Computed values

With r2SCAN, we obtain for zincblende zinc sulfide (space group F4̄3m, No. 216) a (∂E_g/∂T)_V at 300 K of -0.45 meV/K, an electron-phonon zero-point renormalization of the band gap (fixed lattice) of -103 meV and an explicit electron-phonon contribution to the E_g shift at 300 K (zero-point plus thermal) of -194 meV.
With HSE06, we obtain for the O 1s core level of TiNb3O6 (space group R-3) an E_B referred to the valence-band maximum (VBM) of 529.41 eV.
With HSE06 with spin–orbit coupling, we obtain for SnGe₂Si (space group I4̄2d, No. 122) an undoped Seebeck coefficient at 600 K of -245 uV/K and an undoped Seebeck coefficient at 900 K of -173 uV/K.
With r2SCAN+rVV10, we obtain for boron thiophosphate (BPS₄) (space group I222, No. 23) (600 K) a lattice heat conductivity of 4.9 W/(m K), a κ_lat without phonon-isotope scattering of 5.0 W/(m K), a lattice thermal conductivity of a polycrystal with 100 nm grains of 4.1 W/(m K), a thermal diffusivity of the lattice of 2.8 mm²/s, a volumetric heat capacity at constant volume of 1.77 MJ/(m³ K) and a specific-heat-weighted anharmonic phonon linewidth in percent of frequency of 4.5.
With r2SCAN, we obtain for potassium cobalt selenide (KCo₂Se₂) (space group I4/mmm, No. 139) an rms thermal displacement of K atoms parallel to c at 298 K of 0.159 Å, an rms displacement of K perpendicular to c at 298 K of 0.136 Å, an rms thermal displacement of Co atoms parallel to c at 298 K of 0.118 Å, an rms displacement of Co perpendicular to c at 298 K of 0.098 Å, an rms thermal displacement of Se atoms parallel to c at 298 K of 0.104 Å and an rms displacement of Se perpendicular to c at 298 K of 0.099 Å.
With r2SCAN+U+rVV10, we obtain for aluminum vanadium chloride (Al₂VCl₈) (space group C2/c, No. 15) (300 K) a 50% thermal conductivity accumulation frequency of 33 cm^-1 and a 90% thermal conductivity accumulation frequency of 159 cm^-1.
Calculations on potassium manganese sulfide (K₂MnS₂) (space group Ibam, No. 72) (300 K) with r2SCAN+rVV10 yield a phonon thermal conductivity in the a direction inside one 100 nm grain of 1.4 W/(m K), a lattice thermal conductivity κ_L of an individual 100 nm crystallite along the b axis of 0.91 W/(m K) and a c-axis κ_ph within one 100 nm crystallite of 2.4 W/(m K).
With HSE06 with spin–orbit coupling, we obtain for ZrCu₂TeS₂ (space group C2/m, No. 12) a S_undoped(300 K) with DOS scattering of 716 uV/K, a S_undoped(600 K) with DOS scattering of 442 uV/K and a S_undoped(900 K) with DOS scattering of 343 uV/K.